[r²SCAN ΔSCF] amorphous indium-zinc oxide (1:3 In:Zn), O atom (neighbours Zn at 1.95 Å (which has 4 O), Zn at 2.07 Å (4 O), Zn at 2.08 Å (4 O), In at 2.11 Å (5 O); 2.44 Å from the defect) at an O vacancy (charge 0; the missing O was bonded to 3 In and 1 Zn; nearest metals In at 2.0 Å, In at 2.0 Å, In at 2.7 Å, Zn at 2.7 Å and Zn at 2.9 Å) (remark: not checked against measurements; a learned potential made the glass; it may ionize in a larger cell): O 1s core-level binding energy shift relative to the O average in the defect-free film = 0.50 eV
[r²SCAN ΔSCF on r²SCAN+rVV10 geometries] hydroxylated α-Al2O3(0001), with 15.3 bridging OH per nm², O atom (in C12H27HfO3; bonded to C and Hf; accepting an H bond from O; O-C 1.42 Å, O-Hf 2.00 Å; one of 2 alike) of the adsorbed product of the step O-H* + Hf(OtBu)4 → O-Hf(OtBu)3* + tBuOH, coverage 0.73 per nm² (remark: not checked against measurements; the product may have lower forms): core-level O 1s binding-energy shift (relative to O bonded to C and Hf in gaseous Hf(OtBu)4) = -1.48 eV, initial-state part of the O 1s shift (relative to O bonded to C and Hf in gaseous Hf(OtBu)4) = -0.76 eV, final-state (screening) part of the O 1s shift (relative to O bonded to C and Hf in gaseous Hf(OtBu)4) = -0.72 eV
[PBEsol ΔSCF on HSE06 geometries] amorphous Al2O3 on amorphous SiO2, O atom (bonded to 2 Si at 1.61 to 1.62 Å with an angle of 125°; 1.3 Å into the amorphous SiO2 from the interface) in a stack (remark: atoms' shifts narrowly missed their lab check; one small model of the interface; includes this model's interface dipole): O 1s BE shift (reference: mean peak position inside the amorphous Al2O3 film) = 0.58 eV, O 1s XPS shift (initial-state part, referenced to the average peak position inside the amorphous Al2O3 film) = 0.12 eV, final-state screening component of the O 1s XPS shift from the mean line in the bulk-like region of the amorphous Al2O3 = 0.46 eV
[r²SCAN ΔSCF] amorphous Ga-Zn oxide (Ga:Zn = 5:1), O atom (of those within 4 Å) whose 1s level changes most at an O vacancy (charge 0) (remark: not checked against measurements; a learned potential made the glass): mean shift in O 1s core-electron binding energy (ΔCEBE) across 7 sites, measured from the oxygen average in the defect-free film = -0.61 eV, O 1s BE shift vs. the defect-free film's O mean (lowest of 7 sites) = -1.35 eV, O 1s binding energy minus its mean over O atoms in the defect-free film, highest of 7 sites = -0.04 eV, site-to-site variation (1σ) in the O 1s core-level shift across 7 sites = 0.53 eV